Calculated properties

| Crystal | System | Method | Remark | Result |
|---|---|---|---|---|
| amorphous Si42C10O64 cell representing H-free SiOC with 9 at.% C | reaction Si-O + HF → Si-F + H-O of one molecule with one Si-O bond, at one 1.6 Å bond picked as typical, with the attacked Si bonded to 3 O and 1 C, and the leaving O to 2 Si at an angle of 131° to the bond | r2SCAN on r2SCAN+rVV10 geometries | the same calculation in r2SCAN+rVV10 missed its lab check on reaction energies; the glass is a bond-switching model; the attacked bond doesn't fully break | overall reaction energy from the free gas molecule and guest-free glass to the product (negative if downhill) 0.71 eV |
| the reaction Ti(N(CH3)2)3(Cp)* → Ti(CH3NCH2)(N(CH3)2)2(Cp)* + H* on Si-terminated TiSi(210) (axes b < c < a) | - | RPBE//rev-vdW-DF2 | this method puts whole depositions too far uphill | reaction energy E_rxn, non-interacting separate adsorbates 0.68 eV |